Simulation summary

r2SCAN meta-GGA predicts that Al substituting for Si at the (211) twin boundary in C11b WSi2 (most stable site, one solute atom per 0.85 nm²) has a solute-to-nearest-Si distance for the Al solute of 2.55 Å, a solute-to-nearest-W distance for the Al solute of 2.69 Å, a Bader charge of the Al solute of 1.97 e and a Voronoi volume of the Al solute of 15.5 Å3.
ωB97M-V//r²SCAN+rVV10 predicts that SiHCl3 adsorbed on dried non-crystalline SiO2 featuring exposed, strained Si sites and free OH groups at an areal density of 1.4 nm⁻² (1.45 nm² surface unit cell) (remark: not checked against measurements; one patch of a glass that a learned potential made; the slab has a lower form) has a molecular adsorption energy, E(surface + molecule) − E(surface) − E(molecule) of -0.63 eV.
scalar-relativistic r²SCAN predicts that an isolated neutral Cr–Os atom pair (pair potential normalized to the Coulomb repulsion of the bare nuclei, lowest electronic state obtained) (remark: not checked against measurements; lacks spin-orbit coupling, which matters here) has a screening function χ at an internuclear separation of 1 Å of 0.00490, a screening function χ at an internuclear separation of 1.1 Å of 0.00315, a screening function χ at an internuclear separation of 1.2 Å of 0.00195, a screening function χ at an internuclear separation of 1.3 Å of 0.00115, a screening function χ at an internuclear separation of 1.4 Å of 0.000622 and a screening function χ at an internuclear separation of 1.5 Å of 0.000291.
r²SCAN+rVV10 predicts that β-Si3N4(0001) with 5.3 HF/nm² adsorbed on a surface initially bearing 6.0 F/nm² and 6.0 NH/nm² (surface unit cell of 1.50 nm²) (remark: a rebuilt layer, which a real surface needn't reach) has a nbb,broken per simulation cell of 7.
rev-vdW-DF2 predicts that solid C6H20N4Si (SMILES CN(C)N[Si](C)(C)NN(C)C) (molecular crystal in the P-1 structure, primitive cell of 2 formula units) (remark: this method missed its lab check on differences between like compounds; melting and decomposition are ignored; a very soft mode may overstate the entropy and pressure; this functional's sublimation energies depend on the pseudopotentials) has a log10(p_vap/Pa) at -25 °C of -0.4, a log10(p_vap/Pa) at 25 °C of 2.6, a log10(p_vap/Pa) at 75 °C of 4.8 and a solid–vapour equilibrium temperature at 1 Torr of 288 K.
PBEsol ΔSCF on r²SCAN+rVV10 geometries gives a Cl atom (bonded to Si; one of 3 alike) of intact adsorbed Si2Cl6 on hydroxylated m-HfO2(-111) with terminal and bridging OH coverages of 2.3 and 2.3 nm⁻² (surface coverage 0.76 nm⁻²) (remark: its lab check passed, but had no case like this; partly dissociated, with a bond stretched by over 18%; at best metastable, as a reacted form is lower) an EB(Cl 2p3/2) (adsorbate-free surface E_vac = 0, calibrated to one experimental line) of 204.49 eV.
optB88-vdW//rev-vdW-DF2 predicts that C2H2(ads) on Mo3Si(110) with Si termination (remark: the same calculation in rev-vdW-DF2 missed its lab check) has an adsorption energy ΔE_ads (exothermic negative) of -2.20 eV and an energy of formation from CH4(g) and H2(g) of 2.23 eV.
r2SCAN meta-GGA predicts that a Zn atom (bonded to 5 O; 3.02 Å from the defect) at interstitial H (charge -1; as a hydroxyl; nearest metals Zn at 2.4 Å, Ga at 2.5 Å, Ga at 2.6 Å, In at 2.8 Å and Ga at 2.8 Å) in amorphous phase of In-Ga-Zn-O with 2:1:2 cation stoichiometry (remark: such values missed their lab check; a learned potential made the glass; the structure isn't a minimum in HSE06; it may ionize in a larger cell; metals trap two of the electrons, and in HSE06 such forms are almost never as stable as charge +1; includes a lasting rearrangement of the glass) has a ⁶⁷Zn NQCC (C_Q) of -17.6 MHz and an EFG asymmetry parameter η of 0.30.
ωB97M-V/SMD//B3LYP-D4 with no outer waters gives aqueous [Cu(C2HO4)(H2O)5]⁺ (octahedral, doublet, ligand bound by 1 carboxyl O, protonated at carboxyl O; ligand, in any protonation state: oxalate) a HOMO energy of -10.480 eV, an ε_LUMO (orbital may be diffuse) of -0.905 eV, a solvation energy from a continuum solvent model of -411.4 kJ/mol and a dipole moment relative to the centre of mass of 21.48 D.
r²SCAN+rVV10 gives Si-doped wurtzite Al0.75Sc0.25N with Si on 6.25% of cation sites and charge-compensating vacancies on 2.08% of cation sites ((0001)-oriented film at -1% biaxial strain, single Al32Sc12Si3N48 special quasirandom structure, monodomain) (remark: this method missed its lab check) a d33,eff of a clamped film along the film normal of 7.39 pm/V.
PBEsol (partly with r²SCAN force constants) + T-matrix and Boltzmann transport predicts that P_i in 4H-SiC (polytype 4H, defect charge +3, defect conc. 1E20/cm3, excl. free-carrier scattering) (remark: the same calculation in r2SCAN missed its lab check on dopants that give free carriers; the defect's scattering is probably a little low; from a small supercell, whose images affect the defect strongly; the force constants are rough) has a mean phonon relaxation rate due to defect scattering at 2 THz of 0.18 ns⁻¹, a mean phonon relaxation rate due to defect scattering at 3 THz of 1.0 ns⁻¹, a mean phonon relaxation rate due to defect scattering at 4 THz of 3.8 ns⁻¹, a mean phonon relaxation rate due to defect scattering at 6 THz of 46 ns⁻¹, a mean phonon relaxation rate due to defect scattering at 8 THz of 140 ns⁻¹ and a mean phonon relaxation rate due to defect scattering at 12 THz of 150 ns⁻¹.
B2GP-PLYP-D3(BJ)//ωB97X-D3(BJ) predicts that the gas-phase dissociation Mo(acac)2 → Mo(acac) + acac (acac: acetylacetonato) (remark: not checked against measurements; a ground state's spin is unsure) has a bond dissociation energy at 0 K of 5.76 eV.